First-principles data

formula; system; functional; remark; potential energy of interaction with the atoms 0.8 Å apart [eV]; potential energy of interaction with the atoms 0.9 Å apart [eV]
two-atom system of uncharged Ni and Tl in free space; lowest state found, E(AB) − E(A) − E(B); scalar-relativistic Hartree-Fock; not checked against measurements; 482.9; 298.8